Computed values

zinc-blende InP [F-43m], Li on In's site, charge -2, atom: P with 1 Li at 2.43 Å and 3 In at 2.52 Å, 2.4 Å from the defect | HSE06 ΔSCF on r2SCAN geometries (remark: such values missed their lab check, which had only other elements; one k-point can split like atoms by about 0.3 eV) | P 2p core-level shift relative to the perfect crystal: -1.05 eV
zircon-type HfSiO$_{4}$, (P$_{\mathrm{Si}}$ + Al$_{\mathrm{Si}}$) complex, charge 0, atom: P with 4 O at 1.54 to 1.55 Å, part of the defect | HSE06 ΔSCF on r2SCAN geometries (remark: such values missed their lab check, which had only other elements) | P 2p XPS chemical shift vs. P on the Si site (q = +1): -0.30 eV